{"formula": "bare anatase TiO2(101)", "case": "intact adsorbed pyrrole, coverage 0.86 per nm²", "xc": "r2SCAN on r2SCAN+rVV10 geometries", "E_vac(with adsorbate) − E_vac(without adsorbate) [eV]": -0.36}